Simulation summary

Formula; Symmetry; Theory; Remark; B/G ratio; Longitudinal sound velocity [km s⁻¹]; Transverse sound velocity [km s⁻¹]; Average elastic wave velocity v_m [km s⁻¹]; θ_D [K]; Minimum lattice thermal conductivity [W/(m K)]
Sc2Ir2Zn; Immm, orthorhombic; DFT (r2SCAN); metallic, and in good metals electrons carry most of the heat; 3.47; 4.51; 2.05; 2.32; 266; 0.71
KPd2F5; Pnma, orthorhombic; DFT (r2SCAN); -; 2.44; 3.39; 1.75; 1.96; 235; 0.62
Ni20Ga3B6; Fm-3m, cubic; DFT (r2SCAN); metallic, and in good metals electrons carry most of the heat; 2.67; 6.46; 3.23; 3.62; 506; 1.6
SrBr2·6H2O; P321, trigonal; r²SCAN+rVV10; -; 2.43; 3.81; 1.96; 2.20; 293; 0.86